Computed values

Formula, Space group, Case, Functional, Remark, Result
InP, -, "I at the P position (I_P), charge +2, no free-carrier scattering, 1e20 defects/cm³, 300 K, relaxation-time approximation", r2SCAN + T-matrix and Boltzmann transport, this method missed its lab check on dopants that give free carriers; the defect's scattering is probably a little low, frequency below which phonons contribute 50% of κL 0.81 THz; phonon mean free path Λ corresponding to a normalized cumulative thermal conductivity of 50% 630 nm
Si, -, "substitutional Br (Br_Si), charge +1, no free-carrier scattering, 1e20 defects/cm³, 300 K, relaxation-time approximation", r2SCAN + T-matrix and Boltzmann transport, "this method missed its lab check on dopants that give free carriers; rough, as its electronic state depends on the k-points", frequency below which phonons contribute 50% of κL 1.5 THz; phonon mean free path Λ corresponding to a normalized cumulative thermal conductivity of 50% 860 nm
zinc-blende GeSi, F-43m, "interstitial Cu, ordered model, charge +1, no free-carrier scattering, 1e20 defects/cm³, 300 K, relaxation-time approximation", HSE06 (partly with r2SCAN force constants) + T-matrix and Boltzmann transport, "the same calculation in r2SCAN missed its lab check on dopants that give free carriers; the real, disordered material conducts heat much less well", frequency below which phonons contribute 50% of κL 1.4 THz; phonon mean free path Λ corresponding to a normalized cumulative thermal conductivity of 50% 380 nm
Ge, -, "Al interstitial defect (Al_i), charge +1, no free-carrier scattering, 1e20 defects/cm³, 300 K, relaxation-time approximation", r2SCAN + T-matrix and Boltzmann transport, this method missed its lab check on dopants that give free carriers, frequency below which phonons contribute 50% of κL 1.1 THz; phonon mean free path Λ corresponding to a normalized cumulative thermal conductivity of 50% 870 nm
rhombohedral ZnInGaO4, #160, "Au at the In position (Au_In), ordered model, charge +2, no free-carrier scattering, 1e20 defects/cm³, 300 K, relaxation-time approximation", HSE06 (partly with r2SCAN force constants) + T-matrix and Boltzmann transport, "the same calculation in r2SCAN missed its lab check on dopants that give free carriers; the defect's scattering is probably a little low; the change in the bonds probably reaches beyond the atoms calculated; the real, disordered material conducts heat much less well", frequency below which phonons contribute 50% of κL 1.5 THz; phonon mean free path Λ corresponding to a normalized cumulative thermal conductivity of 50% 230 nm
cubic BN, #216, "C at the B position (C_B), charge -1, C relaxed off the site, no free-carrier scattering, 1e20 defects/cm³, 300 K, relaxation-time approximation", r2SCAN + T-matrix and Boltzmann transport, this method missed its lab check on dopants that give free carriers; the defect's scattering is probably a little low, frequency below which phonons contribute 50% of κL 7.2 THz; phonon mean free path Λ corresponding to a normalized cumulative thermal conductivity of 50% 480 nm
α-Ga2O3, #167, "As at the Ga position (As_Ga), charge +2, no free-carrier scattering, 1e20 defects/cm³, 300 K, relaxation-time approximation", HSE06 (partly with r2SCAN force constants) + T-matrix and Boltzmann transport, the same calculation in r2SCAN missed its lab check on dopants that give free carriers; the defect's scattering is probably a little low, frequency below which phonons contribute 50% of κL 2.5 THz; phonon mean free path Λ corresponding to a normalized cumulative thermal conductivity of 50% 60 nm
AlAs, -, "N at the As position (N_As), neutral, 1e20 defects/cm³, 300 K, relaxation-time approximation", HSE06 (partly with r2SCAN force constants) + T-matrix and Boltzmann transport, the same calculation in r2SCAN missed its lab check, frequency below which phonons contribute 50% of κL 1.7 THz; phonon mean free path Λ corresponding to a normalized cumulative thermal conductivity of 50% 430 nm
zinc-blende BP, F-43m, "O on P's site, charge +1, no free-carrier scattering, 1e20 defects/cm³, 300 K, relaxation-time approximation", HSE06 (partly with r2SCAN force constants) + T-matrix and Boltzmann transport, the same calculation in r2SCAN missed its lab check on dopants that give free carriers, frequency below which phonons contribute 50% of κL 3.6 THz; phonon mean free path Λ corresponding to a normalized cumulative thermal conductivity of 50% 740 nm
cubic C, #227, "Cl interstitial defect (Cl_i), charge +1, no free-carrier scattering, 1e20 defects/cm³, 300 K, relaxation-time approximation", PBEsol (partly with r2SCAN force constants) + T-matrix and Boltzmann transport, "the same calculation in r2SCAN missed its lab check on dopants that give free carriers; from a small supercell, whose images affect the defect strongly", frequency below which phonons contribute 50% of κL 5.1 THz; phonon mean free path Λ corresponding to a normalized cumulative thermal conductivity of 50% 570 nm
MgO, -, "Ag at the Mg position (Ag_Mg), charge -1, no free-carrier scattering, 1e20 defects/cm³, 300 K, relaxation-time approximation", PBEsol (partly with r2SCAN force constants) + T-matrix and Boltzmann transport, the same calculation in r2SCAN missed its lab check on dopants that give free carriers; the defect's scattering is probably a little low, frequency below which phonons contribute 50% of κL 6.6 THz; phonon mean free path Λ corresponding to a normalized cumulative thermal conductivity of 50% 24 nm
3C-SiC, F-43m, "Ta on C's site, charge +1, Ta relaxed off the site, no free-carrier scattering, 1e20 defects/cm³, 300 K, relaxation-time approximation", r2SCAN + T-matrix and Boltzmann transport, this method missed its lab check on dopants that give free carriers; the defect's scattering is probably a little low; may not be converged in the phonon mesh, frequency below which phonons contribute 50% of κL 1.9 THz; phonon mean free path Λ corresponding to a normalized cumulative thermal conductivity of 50% 1400 nm
InAs, -, "Zn at the In position (Zn_In), charge -1, no free-carrier scattering, 1e20 defects/cm³, 300 K, relaxation-time approximation", HSE06 (partly with r2SCAN force constants) + T-matrix and Boltzmann transport, the same calculation in r2SCAN missed its lab check on dopants that give free carriers; the defect's scattering is probably a little low; the change in the bonds probably reaches beyond the atoms calculated, frequency below which phonons contribute 50% of κL 1.1 THz; phonon mean free path Λ corresponding to a normalized cumulative thermal conductivity of 50% 440 nm
GaAs, -, "Co at the Ga position (Co_Ga), charge -1, 3 unpaired electrons, no free-carrier scattering, 1e20 defects/cm³, 300 K, relaxation-time approximation", r2SCAN + T-matrix and Boltzmann transport, this method missed its lab check on dopants that give free carriers; the defect's scattering is probably a little low; leaves out scattering by the defect's spin or reorientation; the change in the bonds probably reaches beyond the atoms calculated, frequency below which phonons contribute 50% of κL 1.7 THz; phonon mean free path Λ corresponding to a normalized cumulative thermal conductivity of 50% 170 nm
wurtzite AlN, P63mc, "interstitial Na, charge +1, no free-carrier scattering, 1e20 defects/cm³, 300 K, relaxation-time approximation", HSE06 (partly with r2SCAN force constants) + T-matrix and Boltzmann transport, the same calculation in r2SCAN missed its lab check on dopants that give free carriers; the defect's scattering is probably a little low, frequency below which phonons contribute 50% of κL 3.8 THz; phonon mean free path Λ corresponding to a normalized cumulative thermal conductivity of 50% 540 nm
wurtzite BeO, -, "P at the Be position (P_Be), charge +3, no free-carrier scattering, 1e20 defects/cm³, 300 K, relaxation-time approximation", HSE06 (partly with r2SCAN force constants) + T-matrix and Boltzmann transport, "the same calculation in r2SCAN missed its lab check on dopants that give free carriers; the defect's scattering is probably a little low; from a small supercell, whose images affect the defect strongly; the force constants are rough", frequency below which phonons contribute 50% of κL 5.6 THz; phonon mean free path Λ corresponding to a normalized cumulative thermal conductivity of 50% 110 nm
sapphire (Al2O3), -, "300 K, relaxation-time approximation", PBEsol (partly with r2SCAN force constants) + Boltzmann transport (3- and 4-phonon and isotope scattering), -, frequency below which phonons contribute 10% of κL 1.6 THz; frequency below which phonons contribute 50% of κL 5.0 THz; frequency below which phonons contribute 90% of κL 13 THz
bixbyite In2O3, #206, "N at the O position (N_O), charge +3, 2 unpaired electrons, N relaxed off the site, no free-carrier scattering, 1e20 defects/cm³, 300 K, relaxation-time approximation", PBEsol (partly with r2SCAN force constants) + T-matrix and Boltzmann transport, "the same calculation in r2SCAN missed its lab check on dopants that give free carriers; the defect's scattering is probably a little low; leaves out scattering by the defect's spin or reorientation; rough, as an atom is too loosely held to be harmonic", frequency below which phonons contribute 50% of κL 1.6 THz; phonon mean free path Λ corresponding to a normalized cumulative thermal conductivity of 50% 62 nm
rutile SnO2, #136, "O vacancy, charge +2, no free-carrier scattering, 1e20 defects/cm³, 300 K, relaxation-time approximation", r2SCAN + T-matrix and Boltzmann transport, this method missed its lab check on dopants that give free carriers; the defect's scattering is probably a little low; a lower structure may have been missed; this charge state may not be the stable one, frequency below which phonons contribute 50% of κL 2.6 THz; phonon mean free path Λ corresponding to a normalized cumulative thermal conductivity of 50% 64 nm
GaP, -, "Hf at the Ga position (Hf_Ga), charge +1, no free-carrier scattering, 1e20 defects/cm³, 300 K, relaxation-time approximation", HSE06 (partly with r2SCAN force constants) + T-matrix and Boltzmann transport, "the same calculation in r2SCAN missed its lab check on dopants that give free carriers; the defect's scattering is probably a little low; from a small supercell, whose images affect the defect strongly", frequency below which phonons contribute 50% of κL 1.3 THz; phonon mean free path Λ corresponding to a normalized cumulative thermal conductivity of 50% 440 nm
wurtzite ZnO, P63mc, "Nb on Zn's site, charge +3, no free-carrier scattering, 1e20 defects/cm³, 300 K, relaxation-time approximation", r2SCAN + T-matrix and Boltzmann transport, this method missed its lab check on dopants that give free carriers; the defect's scattering is probably a little low; the change in the bonds probably reaches beyond the atoms calculated, frequency below which phonons contribute 50% of κL 1.8 THz; phonon mean free path Λ corresponding to a normalized cumulative thermal conductivity of 50% 80 nm
rutile GeO2, -, "N at the O position (N_O), charge -1, no free-carrier scattering, 1e20 defects/cm³, 300 K, relaxation-time approximation", r2SCAN + T-matrix and Boltzmann transport, this method missed its lab check on dopants that give free carriers; the defect's scattering is probably a little low, frequency below which phonons contribute 50% of κL 4.0 THz; phonon mean free path Λ corresponding to a normalized cumulative thermal conductivity of 50% 74 nm
beta-Si3N4, #176, "Zn interstitial defect (Zn_i), charge +2, no free-carrier scattering, 1e20 defects/cm³, 300 K, relaxation-time approximation", r2SCAN + T-matrix and Boltzmann transport, "this method missed its lab check on dopants that give free carriers; the defect's scattering is probably a little low; this method makes the pure crystal's conductivity far too high; rough, as an atom is too loosely held to be harmonic", frequency below which phonons contribute 50% of κL 4.9 THz; phonon mean free path Λ corresponding to a normalized cumulative thermal conductivity of 50% 160 nm
monoclinic HfO2, -, "As at the Hf position (As_Hf), charge -1, no free-carrier scattering, 1e20 defects/cm³, 300 K, relaxation-time approximation", r2SCAN + T-matrix and Boltzmann transport, this method missed its lab check on dopants that give free carriers; the defect's scattering is probably a little low; the host's anharmonic force constants fit less well than usual, frequency below which phonons contribute 50% of κL 2.2 THz; phonon mean free path Λ corresponding to a normalized cumulative thermal conductivity of 50% 41 nm